DFT results

IrNiCu9Al [P3m1] was studied in r²SCAN, where its density of states N(E) averaged over approximately EF ± 0.4 eV equals 0.486 states/eV per atom.
Ag₂LiPd₄ [Immm] was studied in PBEsol+DMFT, where its long-time d-shell moment in the paramagnet (maximum over sites) equals 0.043 Bohr magnetons, its instantaneous d-shell moment (maximum over sites) equals 0.601 Bohr magnetons and its quasiparticle mass enhancement equals 1.060.
Within r2SCAN+D3(BJ), CCl₄ [I4̄2m] is found to have a computed energy gap of 4.57 eV.
Within r2SCAN+D4, ordered CuIn₀.₅Al₀.₅O₂ [P2/m] is found to have a CBM effective mass of 0.57 m0.
Within rVV10, CaCdC2O6 [R-3] is found to have a computed energy gap of 3.31 eV.
Within GGA-PBEsol, Cr5W2 [I4/mmm] is found to have an E_f of 0.10 eV/atom.
Within r²SCAN, AlGaInScAs₄ [Pm] (at 2 GPa) is found to have a direction-averaged hole mass mh (harmonic mean) of 0.196 m0.
Pt₄UB [P6/mmm] (+0.5% biaxial strain in the (11-20) plane) was studied in GGA-PBEsol, where its ε⊥ (normal to the (112̄0) plane) equals -0.487 %.
iodide of Millon's base (Hg₂NI) was studied in HSE, where its mean atomic volume equals 28.5 Å3/atom.
Within r2SCAN+D3(BJ), Mo₁₃Nb₃ [Amm2] is found to have a density of states N(E) averaged over approximately EF ± 0.4 eV of 0.521 states/eV per atom.
RuBa₃O₆ [C2/m] was studied in DFT-LDA (remark: doubtful: the smearing may have much effect on the result), where its magnetization M equals 0.17 μ_B/atom.
CoAl4Ni2Cu [P4mm] was studied in PBEsol+DMFT, where its long-time d-shell moment in the paramagnet (maximum over sites) equals 0.272 Bohr magnetons, its instantaneous d-shell moment (maximum over sites) equals 1.326 Bohr magnetons and its quasiparticle mass enhancement equals 1.381.
Within HSE, BiAlS [Cmc2₁] (-1% biaxial strain in the (001) plane) is found to have a density of states N(E) averaged over approximately EF ± 0.2 eV of 0.135 states/eV per atom.
Within r²SCAN, MoNbB₂ [Amm2] (on the lattice of CrMoB2) is found to have a density of states N(E) averaged over approximately EF ± 0.2 eV of 0.318 states/eV per atom and a mean Fermi velocity ⟨vF⟩ of 6.616 10⁵ m/s.
Within MACE-MPA-0 (machine-learned potential), InGa3Al2As2Sb4 [P1] (+1% uniaxial strain along [010]) is found to have a strain energy of 0.617 meV per atom and a uniaxial stress (+ tensile, − compressive) of 0.692 GPa.
InGa2Al3N6 [P3m1] was studied in SOGGA11-X, where its computed direct band gap equals 4.564 eV.